DFT results

| compound | space group | system | method | remark | minimum principal component of the elastic dipole tensor, charge state +1, Fermi level at the valence band maximum (positive for expansion) [eV] | middle eigenvalue of the elastic dipole tensor, charge state +1, EF at the valence band maximum (positive for lattice expansion) [eV] | most positive principal value of the elastic dipole tensor for charge state +1, Fermi level pinned at the VBM (positive for an expansive defect) [eV] |
|---|---|---|---|---|---|---|---|
| α-aluminum(III) oxide | R-3c | zirconium at the aluminum position paired with fluorine at the oxygen position, lowest-energy structure taken separately for each charge | r2SCAN meta-GGA | the supercell may bias an open shell's anisotropy; not checked against measurements | 15.7 | 18.6 | 30.5 |